Simulation summary

Crystal, Symmetry, System, experimental value, Functional, Result
AsO4Sc, "P2_1/c, No. 14", -, -, hybrid DFT (HSE06), 50th-percentile optical transition energy 10.50 eV
Al2O3, "C2/c, No. 15", "(010) slab, thickness t = 5.7 Å", Al2O3 (amorphous): electron affinity 3 eV, DFT (r2SCAN), CBM depth below vacuum 3.23 eV